Relaxed structures from a DFT study of interstitial O near the interface of amorphous HfO2 on amorphous Al2O3

They can include metastable forms and reference structures, such as a clean host or a free molecule. Learned potentials proposed many of the starting structures, and made any amorphous part.

A periodic cell (Al52Hf40O159, charge -2), relaxed in r2SCAN:
251
Lattice="11 0 0 0 11 0 0 0 23.3476" pbc="T T T"
O 0.776 4.494 0.137
Hf 0.113 6.551 0.178
Hf 1.222 9.496 0.319
O 2.463 0.166 0.517
Hf 4.715 2.352 0.462
O 9.694 3.061 0.504
O 3.798 5.441 0.472
O 7.124 7.354 0.529
Hf 8.208 1.806 0.75
Hf 4.566 9.95 0.873
Hf 8.138 8.975 1.091
O 1.757 7.6 1.162
O 4.45 7.806 1.238
O 10.097 8.231 1.153
O 7.523 5.085 1.446
O 8.642 10.989 1.497
O 1.041 1.927 1.677
Hf 5.407 5.85 1.776
O 6.347 9.842 1.774
O 4.398 1.252 2.037
O 5.132 3.805 1.962
O 10.265 5.663 2.002
Hf 0.125 3.773 2.128
O 0.957 9.822 2.365
O 7.08 1.766 2.596
O 3.523 9.94 2.56
Hf 2.396 0.711 2.755
Hf 2.952 8.006 2.997
O 1.687 4.382 3.059
Hf 10.742 8.254 3.13
Hf 8.457 5.274 3.19
O 8.47 9.032 3.17
O 3.958 6.299 3.294
O 6.663 6.489 3.432
Hf 7.416 10.905 3.357
O 9.572 3.493 3.482
Hf 5.299 2.652 3.671
O 1.281 7.125 3.703
O 3.505 1.821 4.18
O 9.434 6.931 4.176
O 7.143 4.017 4.298
O 1.271 0.866 4.432
O 8.976 0.587 4.494
O 4.517 4.247 4.631
Hf 2.602 5.219 4.599
Hf 7.469 7.933 4.718
O 6.389 9.783 4.735
O 3.236 8.647 4.864
O 10.803 9.142 4.935
Hf 8.41 2.555 5.04
O 6.462 1.625 5.174
Hf 10.786 0.099 5.463
O 1.937 3.553 5.599
Hf 5.695 5.575 5.678
O 7.708 6.117 5.842
O 5.732 7.613 5.807
Hf 4.632 9.313 6.009
O 4.188 0.296 6.134
Hf 2.638 1.657 6.137
O 10.024 5.085 6.146
O 1.286 6.07 6.054
Hf 10.479 7.186 6.101
O 10.303 2.105 6.182
O 8.608 8.628 6.199
O 3.782 5.965 6.422
O 1.416 0.032 6.826
O 8.1 3.185 6.914
Hf 0.625 4.137 7.016
O 4.349 2.83 7.062
Hf 5.665 1.267 7.239
O 0.883 8.231 7.316
O 9.909 10.645 7.403
O 7.741 0.838 7.532
O 6.232 4.988 7.542
Hf 8.395 5.117 7.505
Hf 7.925 9.85 7.563
Hf 2.509 6.985 7.664
O 5.888 10.132 7.7
O 3.672 8.726 7.808
O 1.581 2.436 7.872
O 9.569 6.932 7.874
Hf 9.447 1.809 8.094
O 10.07 3.82 8.443
O 1.488 5.339 8.403
Hf 0.634 9.967 8.377
O 3.832 0.814 8.723
Hf 4.908 3.993 8.728
O 5.997 2.308 9.027
O 4.142 5.883 9.345
O 10.985 0.83 9.409
O 8.375 9.258 9.355
Hf 4.246 9.941 9.424
O 8.347 5.486 9.55
Hf 2.178 1.683 9.69
O 3.167 3.519 9.703
O 2.094 10.374 9.761
O 2.241 7.329 9.892
Hf 9.421 7.338 9.876
O 10.979 8.689 9.909
O 8.868 2.188 10.001
O 5.762 8.46 10.005
Hf 2.183 5.243 10.293
Hf 9.572 4.067 10.542
O 5.775 10.936 10.484
O 0.801 3.797 10.621
O 5.576 3.944 10.855
Hf 4.499 7.163 10.89
Hf 5.556 1.865 11.049
O 10.501 6.05 11.023
Hf 7.222 9.622 11.047
O 3.604 8.991 11.221
Hf 10.138 0.891 11.347
O 3.651 1.546 11.374
Hf 1.484 8.938 11.372
O 8.347 7.87 11.474
O 1.236 1.48 11.694
O 8.182 0.311 11.788
O 8.201 4.411 12.048
O 3.151 5.949 12.006
O 6.111 6.487 11.996
O 10.125 2.757 12.128
Al 6.476 4.751 12.085
O 10.893 10.105 12.096
Al 0.833 3.22 12.326
Al 10.719 6.298 12.798
O 1.074 7.487 12.777
Al 2.67 1.233 12.886
O 6.362 2.013 12.867
O 6.797 9.066 12.944
Al 7.459 7.304 12.953
O 0.57 4.8 13.169
O 2.055 10.394 13.175
Al 8.046 1.355 13.393
O 9.032 6.338 13.541
O 2.144 2.924 13.551
Al 2.688 6.634 13.635
O 9.832 0.775 13.653
O 4.146 0.597 13.775
O 6.561 4.639 13.861
O 3.597 8.162 13.857
Al 0.248 10.598 13.882
Al 8.338 4.527 13.98
Al 3.526 9.922 14.186
O 8.65 2.808 14.35
O 4.285 5.888 14.466
O 7.06 0.412 14.575
Al 5.507 1.377 14.567
Al 6.833 9.664 14.601
O 6.745 7.241 14.692
Al 1.541 4.209 14.799
O 0.875 1.023 15.005
Al 10.261 2.055 14.978
O 1.782 6.025 15.041
Al 4.906 7.529 14.982
Al 5.329 4.685 15.111
O 5.197 9.452 15.197
O 10.705 9.599 15.244
O 5.115 2.956 15.306
O 10.908 3.721 15.456
O 8.166 9.093 15.55
O 8.409 5.173 15.769
Al 8.26 7.248 15.833
O 2.959 10.288 15.789
O 10.024 7.028 16.146
O 9.611 1.113 16.338
O 2.575 4.129 16.321
Al 1.7 0.323 16.424
Al 9.185 10.294 16.387
O 5.182 0.85 16.54
Al 10.222 5.173 16.452
Al 0.056 8.484 16.64
O 4.495 7.363 16.678
Al 4.463 10.235 16.84
O 5.798 4.916 16.899
Al 2.199 6.033 16.9
Al 5.39 2.519 17.027
O 1.663 7.778 17.155
O 7.151 2.855 17.325
Al 7.606 4.691 17.334
Al 8.426 1.656 17.5
O 0.613 5.491 17.469
O 7.466 7.09 17.466
O 0.93 10.183 17.507
O 7.862 0.017 17.563
O 2.399 1.472 17.56
O 9.778 9.31 17.732
Al 2.446 3.205 17.791
Al 5.769 7.687 17.787
O 9.477 4.332 17.904
O 5.734 9.43 17.897
O 4.304 3.216 18.329
O 3.328 10.138 18.271
Al 4.901 5.107 18.486
O 3.187 5.59 18.52
Al 2.108 8.843 18.493
Al 7.05 10.141 18.795
O 1.092 3.489 18.936
Al 10.765 10.302 18.976
O 9.073 2.024 19.068
Al 0.069 5.029 19.098
O 7.586 5.084 19.116
O 5.57 6.693 19.214
Al 2.7 0.478 19.268
Al 8 6.894 19.309
Al 8.77 3.775 19.557
O 9.709 6.77 19.583
O 7.594 8.71 19.638
O 0.669 8.936 19.633
O 0.891 0.585 19.659
O 3.023 8.008 19.829
O 6.712 0.367 20.105
O 2.783 2.029 20.139
O 1.03 6.168 20.065
Al 1 2.266 20.208
O 5.35 4.463 20.207
O 9.476 10.746 20.243
Al 3.986 3.249 20.329
Al 2.755 6.233 20.34
Al 0.02 7.551 20.442
Al 8.292 1.232 20.488
O 10.207 4.13 20.544
O 3.753 10.681 20.646
O 7.799 2.979 20.831
Al 5.735 6.088 20.986
O 2.988 4.518 21.082
Al 3.936 8.877 21.084
O 7.353 6.882 21.227
Al 5.286 0.318 21.278
O 5.062 2.255 21.367
Al 7.224 8.642 21.36
Al 6.379 3.464 21.629
O 4.319 6.978 21.61
O 5.637 9.356 21.626
O 0.533 2.42 21.921
Al 9.647 10.582 21.987
O 0.077 8.129 22.162
O 8.582 0.981 22.257
Al 10.392 3.863 22.349
O 6.309 5.056 22.417
O 1.94 6.334 22.395
O 8.444 9.335 22.43
O 9.481 5.544 22.689
O 3.103 8.948 22.746
Al 2.518 4.6 22.818
O 0.119 10.948 22.858
O 5.221 0.454 23.055
Al 7.763 5.866 23.106
O 2.857 2.82 23.208
Al 1.405 1.559 23.279
O 6.655 2.703 23.272
Al 3.32 7.127 23.251

A periodic cell (Al52Hf40O159), relaxed in r2SCAN:
251
Lattice="11 0 0 0 11 0 0 0 23.3476" pbc="T T T"
Al 3.335 7.161 0.041
O 0.783 4.533 0.162
Hf 0.077 6.568 0.24
Hf 1.226 9.512 0.354
O 2.452 0.175 0.542
Hf 4.735 2.297 0.455
O 9.693 3.089 0.517
O 3.783 5.456 0.542
O 7.165 7.288 0.576
Hf 8.208 1.833 0.799
Hf 4.551 9.989 0.99
O 10.102 8.251 1.145
Hf 8.112 8.957 1.082
O 1.773 7.608 1.171
O 4.457 7.822 1.348
O 8.631 10.984 1.476
O 7.489 5.004 1.579
O 1.017 1.947 1.694
O 6.352 9.822 1.805
Hf 5.373 5.817 1.872
O 4.435 1.153 2.023
O 5.09 3.757 1.962
O 10.21 5.661 2.016
Hf 0.097 3.785 2.155
O 0.917 9.859 2.362
O 7.087 1.764 2.612
O 3.468 9.938 2.664
Hf 2.372 0.727 2.771
O 1.668 4.418 3.05
Hf 2.916 8.001 3.081
Hf 10.685 8.326 3.154
O 8.47 9.031 3.166
Hf 8.449 5.271 3.326
O 3.926 6.284 3.343
Hf 7.408 10.895 3.37
O 9.563 3.491 3.529
O 6.616 6.473 3.488
Hf 5.303 2.629 3.673
O 1.202 7.172 3.704
O 3.49 1.834 4.146
O 9.433 6.961 4.187
O 7.103 3.974 4.33
O 8.978 0.562 4.49
O 1.27 0.857 4.45
O 4.519 4.227 4.614
Hf 2.608 5.165 4.619
Hf 7.471 7.938 4.733
O 6.37 9.757 4.725
Hf 8.401 2.517 5.047
O 3.212 8.533 4.965
O 10.786 9.157 4.975
O 6.46 1.564 5.153
Hf 10.777 0.105 5.489
O 1.902 3.519 5.575
Hf 5.716 5.56 5.638
O 7.746 6.056 5.754
O 5.759 7.591 5.859
Hf 4.64 9.286 6.028
O 4.174 0.265 6.081
Hf 2.628 1.635 6.115
O 10.05 5.09 6.125
O 1.324 6.057 6.053
Hf 10.521 7.185 6.097
O 10.289 2.09 6.182
O 8.589 8.611 6.221
O 3.812 5.866 6.469
O 1.413 0.023 6.841
O 8.098 3.178 6.902
O 4.328 2.813 6.991
Hf 0.63 4.136 7.017
Hf 5.651 1.243 7.185
O 0.911 8.211 7.32
O 9.898 10.627 7.407
O 7.728 0.829 7.511
O 6.269 5.006 7.514
Hf 8.416 5.113 7.485
Hf 7.918 9.84 7.578
Hf 2.55 6.956 7.663
O 5.878 10.125 7.681
O 1.585 2.436 7.841
O 3.692 8.702 7.837
O 9.582 6.929 7.863
Hf 9.426 1.805 8.08
O 10.056 3.819 8.418
O 1.487 5.341 8.409
Hf 0.63 9.935 8.372
Hf 4.861 4.037 8.607
O 3.842 0.8 8.667
O 5.984 2.362 8.918
O 4.101 5.902 9.283
O 10.976 0.824 9.372
O 8.373 9.252 9.372
Hf 4.254 9.938 9.422
O 8.352 5.488 9.534
Hf 2.178 1.656 9.625
O 3.175 3.507 9.69
O 2.102 10.347 9.752
O 2.231 7.315 9.936
Hf 9.407 7.342 9.869
O 10.981 8.668 9.91
O 8.856 2.195 9.99
O 5.769 8.46 9.998
Hf 2.178 5.228 10.295
O 5.812 10.954 10.418
Hf 9.563 4.072 10.519
O 0.764 3.798 10.554
O 5.592 3.998 10.771
Hf 5.53 1.903 10.866
Hf 4.508 7.146 10.851
O 10.495 6.056 11.013
Hf 7.209 9.611 11.058
O 3.626 8.964 11.237
Hf 10.131 0.872 11.288
O 3.661 1.476 11.264
Hf 1.508 8.898 11.362
O 8.345 7.878 11.496
O 1.234 1.458 11.599
O 8.173 0.301 11.729
O 8.219 4.445 12.033
Al 6.486 4.764 12.036
O 3.195 5.951 12.009
O 6.109 6.506 12.014
O 10.139 2.719 12.132
O 10.92 10.113 12.054
Al 0.849 3.193 12.227
O 6.381 2.074 12.694
Al 2.665 1.214 12.752
Al 10.714 6.281 12.771
O 1.088 7.451 12.832
Al 7.445 7.337 12.972
O 6.791 9.1 12.995
O 0.603 4.784 13.105
O 2.081 10.392 13.16
Al 8.029 1.317 13.311
O 2.26 2.973 13.326
O 9.714 0.686 13.644
O 9.033 6.346 13.565
Al 2.715 6.598 13.626
O 4.147 0.651 13.696
O 6.555 4.616 13.831
Al 0.264 10.639 13.796
Al 8.34 4.544 13.951
O 3.492 8.188 14.017
Al 5.542 1.547 14.199
O 8.569 2.803 14.259
Al 3.499 10.005 14.269
O 6.941 0.475 14.522
O 4.341 5.88 14.497
O 0.841 1.226 14.615
Al 1.503 4.06 14.672
O 6.716 7.306 14.742
Al 6.785 9.71 14.668
Al 10.166 2.104 14.82
Al 4.86 7.545 15.03
Al 5.371 4.631 15.111
O 1.925 5.809 15.072
O 10.805 9.643 15.193
O 10.8 3.782 15.318
O 5.124 9.51 15.301
O 5.19 2.841 15.363
O 8.2 9.169 15.593
O 8.404 5.191 15.785
O 2.954 10.763 15.798
Al 8.199 7.286 15.865
Al 1.988 1.266 15.971
O 2.341 3.112 16.009
O 9.608 1.197 16.242
O 9.981 7.064 16.199
Al 9.303 10.406 16.318
Al 10.235 5.154 16.421
Al 0.04 8.463 16.496
O 4.308 7.371 16.705
Al 2.243 6.261 16.793
O 5.834 4.875 16.878
Al 4.304 10.31 16.993
Al 5.474 2.436 17.123
O 1.616 7.922 17.139
O 5.173 0.782 17.254
Al 7.625 4.644 17.321
O 0.976 1.166 17.411
O 7.228 2.838 17.352
O 0.723 5.458 17.352
Al 8.516 1.653 17.523
O 7.365 7.171 17.477
O 10.311 9.692 17.621
O 7.986 10.982 17.575
Al 2.477 3.451 17.772
Al 5.628 7.649 17.818
O 2.386 1.518 17.882
O 9.582 4.351 17.919
O 3.18 5.198 17.869
O 5.547 9.376 18.026
O 2.981 10.08 18.268
O 4.329 3.159 18.387
Al 4.883 4.994 18.436
Al 2.14 8.638 18.68
Al 6.929 10.22 18.715
O 1.19 3.553 19.019
O 9.15 2.035 19.098
Al 0.143 5.056 19.052
O 7.63 5.12 19.057
O 5.324 6.591 19.171
Al 10.762 10.426 19.191
Al 8.043 6.951 19.251
Al 2.723 0.416 19.449
O 9.771 6.827 19.479
O 7.697 8.834 19.512
Al 8.831 3.821 19.566
O 0.681 8.974 19.619
O 0.948 0.55 19.846
O 1.149 6.254 19.96
O 3.08 7.926 19.965
O 6.738 0.411 20.089
O 5.381 4.427 20.226
O 2.816 1.979 20.344
Al 1.065 2.297 20.262
Al 4.017 3.214 20.387
Al 0.027 7.56 20.435
O 9.482 10.78 20.35
Al 8.303 1.268 20.508
O 10.256 4.233 20.552
O 3.846 10.612 20.624
O 7.854 3.022 20.835
Al 2.714 6.313 20.789
Al 5.756 6.081 20.962
O 7.309 6.957 20.99
O 3.027 4.538 21.133
Al 7.309 8.692 21.231
Al 4.044 8.85 21.179
Al 5.359 0.296 21.292
O 5.116 2.241 21.42
Al 6.424 3.48 21.644
O 5.73 9.358 21.571
O 4.367 6.968 21.723
O 0.519 2.454 21.949
O 0.097 8.092 22.146
Al 9.602 10.633 22.1
O 8.525 1.014 22.293
Al 10.396 3.892 22.361
O 6.417 5.093 22.39
O 1.974 6.358 22.432
O 8.455 9.314 22.427
O 9.468 5.553 22.726
O 3.162 8.965 22.803
Al 2.538 4.571 22.911
O 0.112 10.968 22.902
O 5.235 0.401 23.064
Al 1.381 1.566 23.305
O 6.664 2.736 23.303
O 2.867 2.812 23.251
Al 7.793 5.745 23.314

A periodic cell (Al52Hf40O159), relaxed in r2SCAN:
251
Lattice="11 0 0 0 11 0 0 0 23.3476" pbc="T T T"
Al 7.807 5.744 0.031
Al 3.328 7.167 0.028
O 0.773 4.537 0.161
Hf 0.078 6.572 0.251
Hf 1.214 9.52 0.35
Hf 4.714 2.29 0.438
O 2.435 0.184 0.542
O 9.671 3.1 0.525
O 3.775 5.458 0.528
O 7.157 7.28 0.631
Hf 8.188 1.839 0.798
Hf 4.543 9.99 0.988
O 10.095 8.261 1.144
Hf 8.104 8.962 1.075
O 1.771 7.616 1.166
O 4.446 7.827 1.339
O 8.622 10.989 1.472
O 7.489 4.987 1.623
O 0.997 1.949 1.699
O 6.344 9.828 1.801
Hf 5.367 5.813 1.86
O 4.427 1.148 2.014
O 5.073 3.754 1.956
O 10.209 5.668 2.036
Hf 0.083 3.791 2.162
O 0.904 9.868 2.359
O 7.082 1.766 2.615
O 3.455 9.938 2.663
Hf 2.363 0.728 2.765
O 1.659 4.415 3.052
Hf 2.91 7.998 3.072
Hf 10.677 8.333 3.15
O 8.461 9.033 3.163
O 3.914 6.277 3.327
Hf 8.443 5.268 3.367
Hf 7.399 10.894 3.368
O 9.557 3.488 3.545
O 6.593 6.465 3.507
Hf 5.298 2.629 3.663
O 1.194 7.18 3.698
O 3.488 1.83 4.141
O 9.429 6.97 4.192
O 7.089 3.962 4.345
O 8.974 0.555 4.489
O 1.268 0.858 4.451
O 4.513 4.225 4.61
Hf 2.608 5.163 4.613
Hf 7.464 7.938 4.73
O 6.36 9.75 4.717
O 3.215 8.518 4.961
O 10.781 9.157 4.976
O 6.456 1.55 5.149
Hf 8.393 2.505 5.051
Hf 10.773 0.104 5.485
O 1.905 3.514 5.572
Hf 5.714 5.557 5.63
O 7.752 6.04 5.737
O 5.769 7.589 5.879
O 1.318 6.053 6.045
Hf 4.639 9.279 6.021
O 4.174 0.259 6.075
Hf 2.628 1.628 6.106
O 10.047 5.082 6.12
Hf 10.519 7.181 6.089
O 10.287 2.086 6.185
O 8.582 8.605 6.221
O 3.809 5.87 6.456
O 1.414 0.018 6.837
O 8.094 3.17 6.907
O 4.335 2.811 6.992
Hf 0.628 4.128 7.01
Hf 5.65 1.236 7.18
O 0.909 8.208 7.312
O 9.896 10.621 7.404
O 7.727 0.821 7.508
O 6.27 5.003 7.51
Hf 8.415 5.106 7.481
Hf 2.546 6.954 7.65
Hf 7.917 9.833 7.579
O 5.877 10.118 7.68
O 1.587 2.429 7.835
O 3.693 8.694 7.832
O 9.58 6.92 7.857
Hf 9.423 1.799 8.081
O 10.055 3.814 8.416
O 1.494 5.332 8.397
Hf 0.63 9.932 8.363
Hf 4.872 4.024 8.61
O 3.847 0.787 8.653
O 5.988 2.349 8.923
O 4.113 5.889 9.283
O 10.976 0.816 9.368
O 8.381 9.248 9.372
Hf 4.265 9.928 9.412
O 8.353 5.479 9.534
Hf 2.193 1.645 9.61
O 3.178 3.501 9.685
O 2.108 10.338 9.743
O 2.23 7.306 9.918
Hf 9.409 7.337 9.861
O 10.984 8.663 9.903
O 8.857 2.191 9.996
O 5.784 8.447 9.993
Hf 2.184 5.224 10.282
O 5.825 10.941 10.412
O 0.759 3.804 10.543
Hf 9.564 4.068 10.518
O 5.605 3.982 10.786
Hf 4.527 7.132 10.845
Hf 5.555 1.889 10.876
O 10.491 6.056 11.011
Hf 7.218 9.601 11.059
O 3.681 1.466 11.248
O 3.636 8.949 11.222
Hf 10.144 0.863 11.285
Hf 1.519 8.892 11.34
O 8.35 7.867 11.492
O 1.25 1.453 11.581
O 8.189 0.286 11.733
O 3.199 5.954 11.997
O 6.117 6.491 12.024
O 10.942 10.109 12.049
O 10.153 2.708 12.135
O 8.233 4.449 12.051
Al 6.493 4.749 12.056
Al 0.86 3.187 12.205
Al 2.683 1.213 12.736
O 6.405 2.055 12.707
Al 10.714 6.291 12.764
O 1.094 7.455 12.819
Al 7.456 7.329 12.969
O 6.799 9.087 12.996
O 0.616 4.795 13.083
O 2.104 10.388 13.155
Al 8.047 1.287 13.323
O 2.277 2.982 13.289
O 9.042 6.363 13.583
Al 2.708 6.611 13.6
O 4.176 0.642 13.672
O 9.735 0.661 13.651
Al 0.294 10.626 13.794
O 6.562 4.582 13.851
Al 8.351 4.519 13.962
O 3.507 8.184 14.003
Al 5.567 1.526 14.211
O 8.586 2.777 14.263
Al 3.521 10.009 14.261
O 6.958 0.439 14.532
O 4.352 5.85 14.483
O 0.873 1.222 14.599
Al 1.51 4.1 14.615
O 6.723 7.302 14.744
Al 6.804 9.668 14.68
Al 10.192 2.086 14.81
Al 4.867 7.514 15.002
Al 5.362 4.586 15.123
O 1.941 5.846 15.061
O 10.85 9.612 15.188
O 10.807 3.782 15.287
O 5.131 9.476 15.31
O 5.195 2.79 15.403
O 8.245 9.133 15.583
O 8.441 5.186 15.776
O 3.001 10.817 15.788
Al 2.034 1.329 15.949
O 2.329 3.172 15.939
Al 8.238 7.244 15.85
O 9.652 1.178 16.242
O 10.037 7.018 16.242
Al 9.334 10.386 16.313
Al 10.292 5.131 16.423
Al 0.078 8.44 16.5
O 4.237 7.301 16.678
Al 2.437 6.292 16.772
O 5.854 4.894 16.856
Al 4.311 10.302 16.992
Al 5.519 2.381 17.175
O 1.623 7.867 17.184
O 5.273 0.707 17.317
O 7.284 2.834 17.289
Al 7.629 4.645 17.29
O 0.879 5.269 17.322
O 1.005 1.326 17.378
Al 8.541 1.633 17.509
O 7.363 7.147 17.451
O 10.354 9.686 17.615
O 8.009 10.96 17.557
Al 2.074 3.672 17.654
Al 5.602 7.579 17.791
O 2.42 1.676 17.866
O 9.619 4.408 17.945
O 3.24 5.11 17.884
O 5.51 9.303 18.001
O 2.94 10.114 18.229
O 4.594 3.106 18.514
Al 4.953 4.908 18.473
Al 2.129 8.66 18.694
Al 6.874 10.23 18.657
O 7.602 5.101 19.028
O 9.133 2.045 19.094
O 1.064 3.563 19.106
Al 0.056 5.089 19.114
O 5.318 6.553 19.16
Al 8.027 6.953 19.23
Al 10.747 10.416 19.204
Al 2.726 0.467 19.402
O 9.771 6.817 19.46
O 7.685 8.85 19.466
Al 8.788 3.814 19.576
O 0.673 8.978 19.643
O 0.945 0.559 19.79
O 1.135 6.265 19.949
O 3.083 7.928 19.949
O 6.721 0.4 20.065
Al 1.064 2.277 20.288
Al 4.037 3.203 20.349
O 5.388 4.464 20.34
O 2.807 1.985 20.356
Al 0.016 7.564 20.446
O 9.473 10.789 20.355
Al 8.271 1.267 20.5
O 10.16 4.289 20.599
O 3.839 10.62 20.58
O 7.804 3.009 20.826
Al 2.713 6.305 20.771
Al 5.757 6.106 21.002
O 7.305 6.979 20.961
O 3.011 4.532 21.11
Al 7.301 8.72 21.186
Al 4.033 8.865 21.167
Al 5.342 0.31 21.275
O 5.103 2.239 21.439
O 5.72 9.365 21.55
Al 6.399 3.512 21.663
O 4.358 6.987 21.725
O 0.485 2.456 21.954
Al 9.579 10.643 22.105
O 0.083 8.091 22.151
O 8.498 1.018 22.289
Al 10.371 3.906 22.375
O 6.44 5.127 22.442
O 1.967 6.361 22.418
O 8.436 9.314 22.415
O 9.462 5.578 22.764
O 3.149 8.979 22.792
Al 2.53 4.572 22.89
O 0.096 10.971 22.896
O 5.218 0.393 23.052
Al 1.363 1.577 23.311
O 6.645 2.749 23.316
O 2.842 2.814 23.252
